Task: estimate the RPBE+D3 result for a sheet of GeSSe (-1.6% biaxial strain in its plane) (remark: doubtful).
Answer: ionisation energy 5.37 eV